Q: What does r2SCAN meta-GGA give for Au substituting for Al in α-Al2O3 in R-3c (1 in 16)?
A: The total spin magnetic moment of the cell is 1.999 μ_B and the largest single-site spin moment (m_max) is 0.909 μ_B.

Q: What does AK13 give for carbon on the nitrogen site (C_{N}) (site 2 of 4) in Ga6AlN7 in I-4m2 (14.3% C) (remark: doubtful: the moment doesn't fit the electron count, so bands are partly filled on this k-mesh)?
A: The total spin magnetic moment of the cell is 0.714 μ_B and the largest single-site spin moment (m_max) is 0.380 μ_B.

Q: What does DFT-LDA give for a neutral antimony vacancy (V_{Sb}) in RbSbO2 in C2/c (32-atom cell)?
A: The total spin magnetic moment of the cell is 1 μ_B and the largest single-site spin moment (m_max) is 0.394 μ_B.

Q: What does GGA-PBEsol give for titanium on the copper site (Ti_{Cu}) in roquesite (copper indium disulfide) (10% Ti) (remark: doubtful: the moment doesn't fit the electron count, so bands are partly filled on this k-mesh)?
A: The total spin magnetic moment of the cell is 2.037 μ_B and the largest single-site spin moment (m_max) is 1.182 μ_B.

Q: What does r2SCAN+D3(BJ) give for Se substituting for Bi in K4Na2AsBi in P-6m2 (1 in 4) (remark: doubtful)?
A: The total spin magnetic moment of the cell is 0.477 μ_B and the largest single-site spin moment (m_max) is 0.006 μ_B.

Task: estimate the r2SCAN+D3(BJ) result for a neutral Br interstitial in WCl3Br in Immm (30-atom cell).
Answer: total spin magnetic moment of the cell 1.001 μ_B and largest single-site spin moment (m_max) 0.359 μ_B

Q: What does r2SCAN+rVV10 give for a neutral fluorine vacancy (V_{F}) (site 1 of 4) in Ge2OF4 in Cc (28-atom cell)?
A: The total spin magnetic moment of the cell is 1 μ_B.

Q: What does r2SCAN+rVV10 give for a neutral carbon vacancy (Vac_{C}) (next to 3 Hf and 3 V) in Hf5VC2N4 in P3m1 (48-atom cell)?
A: The total spin magnetic moment of the cell is 0.088 μ_B and the largest single-site spin moment (m_max) is 1.446 μ_B.

Q: What does MVS give for selenium on the gallium site (Se_{Ga}) in gallium monophosphide (GaP) (12.5% Se) (remark: doubtful)?
A: The total spin magnetic moment of the cell is 0.313 μ_B and the largest single-site spin moment (m_max) is 0.073 μ_B.

Q: What does vdW-DF2 give for ruthenium on the tantalum site (Ru_{Ta}) in barium metatantalate (BaTa2O6) in P-31m (25% Ru)?
A: The total spin magnetic moment of the cell is 3 μ_B and the largest single-site spin moment (m_max) is 1.931 μ_B.

Task: estimate the r2SCAN meta-GGA result for Rh substituting for Li in ferroelectric LiNbO3 in R3c (1 in 14).
Answer: total spin magnetic moment of the cell 2 μ_B and largest single-site spin moment (m_max) 1.538 μ_B

Q: What does r2SCAN+D3(BJ) give for a neutral chlorine self-interstitial (Cl_{i}) in CsCu2Cl2I in P21/m (24-atom cell)?
A: The total spin magnetic moment of the cell is 1 μ_B and the largest single-site spin moment (m_max) is 0.190 μ_B.

Task: estimate the r2SCAN meta-GGA result for a neutral gallium vacancy (V_{Ga}) in PdCuGaO4 in Imma (28-atom cell).
Answer: total spin magnetic moment of the cell 3 μ_B and largest single-site spin moment (m_max) 0.534 μ_B

Task: estimate the vdW-DF2 result for Re substituting for Zn in zinc-blende ZnS in F-43m (1 in 16) (remark: doubtful).
Answer: total spin magnetic moment of the cell 0.001 μ_B and largest single-site spin moment (m_max) 0.002 μ_B

Task: estimate the GGA-PBEsol result for platinum on the cadmium site (Pt_{Cd}) in cadmium indium oxide (CdIn2O4) in I41/amd (1 in 4).
Answer: total spin magnetic moment of the cell 2.074 μ_B and largest single-site spin moment (m_max) 1.160 μ_B

Q: What does r2SCANh give for Re substituting for Sn in SnSb2Te4 in R-3m (1 in 4)?
A: The total spin magnetic moment of the cell is 1 μ_B and the largest single-site spin moment (m_max) is 0.623 μ_B.